{"formula": "AgPSe", "sg": "Pnma, #62", "case": "(100) face, 18.4 Å film", "xc": "MS-PBEl", "vacuum work function [eV]": 4.33}
{"formula": "Sn3TeSe8", "case": "I dopant on a Se site (next to 3 Sn) in a sheet, 1 in 24", "xc": "r2SCAN", "vacuum work function [eV]": 5.08}